Formula	Space group	Theory	Formation energy per atom [eV per atom]
orthorhombic Bi4Ti3O12	Aea2	r2SCANh	-2.28